Calculated properties

Calculations on HgAg2GeTe4 (I-4) (biaxially strained by -1.5% in the (001) plane) with B1WC yield a calculated band gap of 0.5 eV.
With hybrid DFT (HSE06), we obtain for MgBe3S3Se (P3m1) (remark: without LO-TO splitting) a top optical phonon of 638 cm⁻¹.
With Stillinger-Weber (force field), we obtain for Cd6S3Se2Te (P-4m2) a volume of 27 Å³ per atom.
With PET-MAD-S 1.6 (machine-learned potential), we obtain for Ga3CdCa (I-4m2) a volume of 21 Å³ per atom.
With hybrid DFT (HSE06), we obtain for ScNaS2 (P-3m1) a calculated smallest direct gap of 3.643 eV and a hole mass (harmonic mean over directions) of 0.480 m_e.
With DFT-PBEsol, we obtain for ZnAgAl (P-6m2) (remark: without LO-TO splitting) a top optical phonon of 186 cm⁻¹.
Calculations on Sc3Pd2Ag (P4/mmm) with hybrid DFT (HSE06) yield a calculated band gap of 0.0 eV.
Calculations on ZnMg3Se4 (Cm) with DFT-PBEsol yield a bulk modulus of 51 GPa.
Calculations on Zn2LiNi2Ca (P-3m1) with RPA@r2SCAN yield an energy of formation of -0.1 eV per atom.
With DFT-PBEsol, we obtain for GaNi6Nb (P-6m2) an elastic constant C33 of 390.1 GPa, an elastic constant C44 of 60.50 GPa, a Poisson's ratio (Hill average) of 0.333, a longitudinal speed of sound in a polycrystal of 5.959 km/s, a transverse speed of sound in a polycrystal of 2.985 km/s and an elastic Debye temperature of 442.2 K.
Calculations on Ir2TaSc (Cmmm) with DFT-PBEsol yield a calculated band gap of 0.0 eV.
With DFT-PBEsol, we obtain for ZnCd3STe3 (P3m1) a shear modulus (Hill average) of 16.12 GPa, a Young's modulus (Hill average) of 43.31 GPa, an elastic constant C11 of 67.97 GPa, an elastic constant C12 of 36.41 GPa and an elastic constant C13 of 31.11 GPa.
Calculations on Sc2GaN3 (P-3m1) with DFT-PBEsol (remark: without LO-TO splitting) yield a top optical phonon of 647 cm⁻¹.
Calculations on SnGeAs2Se2 (Pnna) with DD-r2SCANH yield a calculated band gap of 2.1 eV.
Calculations on ZrC (P6/mmm) (fixed ZrO cell) with OFR2 yield a density of states within about 0.2 eV of the Fermi level of 0.653 states/eV per atom.
With DFT (r2SCAN), we obtain for CuGePS (R3m) (+1.12% shear strain between [1-100] and [11-20]) a lowest optical phonon at the zone centre (negative if imaginary) of 76.38 cm⁻¹.
With DFT-PBEsol, we obtain for Pb4GeS3Se2 (I4mm) (fixed Pb4SnS3Se2 cell) (remark: without LO-TO splitting) a top optical phonon of 239 cm⁻¹.
With DFT-PBEsol, we obtain for CdSe (P63/mmc) an energy of formation of -0.4 eV per atom. Measurements on CdSe (hexagonal, P63mc) find a formation enthalpy of -144.8 kJ/mol (298 K).
With hybrid DFT (HSE06), we obtain for CsCu2BiCl6 (R-3) (at 1 GPa) a calculated band gap of 3.6 eV.
Calculations on Sr4SbBiO (I4mm) (on the lattice of Ba4SbBiO) with DFT-PBEsol (remark: without LO-TO splitting) yield a top optical phonon of 291 cm⁻¹.
Calculations on AlGaPAs (R3m) (-1% [0001] uniaxial strain) with rSCAN yield an energy relative to the unstrained cell of 1.047 meV/atom and a uniaxial stress, positive in tension of -1.540 GPa.
Calculations on AuRb3I2 (I4/mmm) with DFT (r2SCAN) yield a mean electron mass of 0.61 electron masses.
Calculations on Sr3Hf3Sb2P4 (P-1) with PET-MAD-S 1.6 (machine-learned potential) (remark: without LO-TO splitting) yield a top optical phonon of 321 cm⁻¹.
Calculations on AgNiSc2 (P4/mmm) with DFT-PBEsol yield an elastic constant C13 of 87.19 GPa, an elastic constant C33 of 124.8 GPa, an elastic constant C44 of 43.95 GPa, a Drude plasma energy (mean over directions) of 5.382 eV, a Drude plasma energy (in the basal plane) of 5.410 eV and a Drude plasma energy (along c) of 5.325 eV.